First-principles data

- C (space group Fd-3m), Mg on C's site next to N on C's site, in its lowest form at each charge: HSE06 thermodynamic transition level ε(+1/0) relative to the valence band maximum at a hydrostatic volumetric strain of -1.5% 1.316 eV, thermodynamic transition level ε(+1/0) relative to the valence band maximum at a hydrostatic volumetric strain of +1.5% 1.312 eV, defect level (+1/0) above Ev with -2% biaxial strain in the (001) plane, in the energetically preferred orientation 1.121 eV, defect level (+1/0) above Ev with +2% biaxial strain in the (001) plane, in the energetically preferred orientation 1.003 eV, (+1/0) charge transition level above the VBM at -1% strain under uniaxial stress along [110], most favorable defect orientation 1.247 eV, (+1/0) charge transition level above the VBM at +1% strain under uniaxial stress along [110], most favorable defect orientation 1.255 eV